According to r2SCAN meta-GGA, Nb3Al2C [P4132] has a total magnetic moment per atom of 0.00 μB per atom. At the r2SCAN meta-GGA level, K2SnCl2F4 [I4/mmm] shows a total magnetic moment per atom of 0.00 μB per atom. At the r²SCAN+rVV10 level, Sn2F [P-3m1] shows a total magnetic moment per atom of 0.00 μB per atom. According to r2SCAN meta-GGA, TlTaO3 [Fd-3m] has a total magnetic moment per atom of 0.00 μB per atom. According to r2SCAN meta-GGA, niobium dioxyfluoride (NbO₂F) [P3m1] has a total magnetic moment per atom of 0.00 μB per atom. At the r²SCAN+D4 level, ScTeBr [P2₁/m] shows a total magnetic moment per atom of 0.00 μB per atom. According to r2SCAN meta-GGA, TiBaLi₂O₄ [I4̄2m] has a total magnetic moment per atom of 0.00 μB per atom. At the r2SCAN meta-GGA level, TcAlSrO₆ [P312] shows a total magnetic moment per atom of 0.00 μB per atom. According to r2SCAN meta-GGA, NaCa3SiSb [Pmc21] has a total magnetic moment per atom of 0.00 μB per atom. According to r2SCAN meta-GGA, RbP₃Te₂O₁₂ [R3̄c] has a total magnetic moment per atom of 0.00 μB per atom. According to r2SCAN meta-GGA, Cs2HF [P4/mmm] has a total magnetic moment per atom of 0.00 μB per atom. At the r2SCAN meta-GGA level, Rb4UO5 [I4] shows a total magnetic moment per atom of 0.00 μB per atom. At the DFT (PBE) level, Pt2NiGe [I4/mcm] shows a total magnetic moment per atom of 0.00 μB per atom. At the optB86b-vdW level, MoI₂F₆ [Fmm2] shows a total magnetic moment per atom of 0.00 μB per atom. At the r²SCAN+rVV10 level, Li3PbSb3Te7 [R3] shows a total magnetic moment per atom of 0.00 μB per atom. At the rev-vdW-DF2 level, Hf₄BiTe₃ [P6̄m2] shows a total magnetic moment per atom of 0.00 μB per atom.